{"formula": "ScMoO2", "sg": "P2/c", "case": "(001) surface", "xc": "r2SCAN", "r2SCAN energy change on adsorption of H2 without dissociation [eV]": -0.11}
{"formula": "CdV2O6", "sg": "C2/m, no. 12", "case": "(20-1) facet", "xc": "r2SCAN", "r2SCAN energy change on adsorption of H2 without dissociation [eV]": -0.12}
{"formula": "Li2Sn2S3", "sg": "C2/m, no. 12", "case": "(20-1) facet", "xc": "r2SCAN", "r2SCAN energy change on adsorption of H2 without dissociation [eV]": -0.09}
{"formula": "Sc4SnO", "sg": "C2/c, no. 15", "case": "(20-1) facet", "xc": "r2SCAN", "r2SCAN energy change on adsorption of H2 without dissociation [eV]": -0.23}